First-principles data

1. OH-terminated α-cristobalite SiO<sub>2</sub>(101) bearing 4.9 single Si–OH groups per square nanometer, surface O atom (bonded to H and Si, and to Ta of the adsorbate; level with the adsorbate-free surface's top heavy atom) beside the adsorbed product of the step O-TaCl4* + BEt3 → O-TaEtCl3* + BEt2Cl (earlier: TaCl5 binds at O-H and loses Cl as HCl), adsorbed at an areal density of 0.61/nm²: r²SCAN+rVV10 (remark: the product may have lower forms) internuclear distance of the oxygen-hydrogen bond 0.96 Å, internuclear distance of the oxygen-silicon bond 1.66 Å, bond length between surface O and adsorbate Ta 2.58 Å
2. InGaZnO<sub>4</sub> (amorphous, low density, 5.24 g/cm³), Zn atom (neighbours O at 1.84, 1.90 and 1.97 Å; nearest metal Ga at 3.14 Å; 2.07 Å from the defect) at an O vacancy (charge +1; the missing O was bonded to 2 Ga and 1 Zn; nearest metals Ga at 1.8 Å, Zn at 2.1 Å, Ga at 2.7 Å, Zn at 3.1 Å and Zn at 3.6 Å): r2SCAN (remark: not checked against measurements; a learned potential made the glass; the isotropic part lacks core polarization; this form is never the stable one in HSE06) isotropic ⁶⁷Zn hyperfine coupling constant 6.2 MHz, smallest-magnitude ⁶⁷Zn A-tensor principal component 1.5 MHz, ⁶⁷Zn hyperfine tensor eigenvalue of second-largest magnitude 3.2 MHz, ⁶⁷Zn hyperfine principal value (largest in magnitude) 13.9 MHz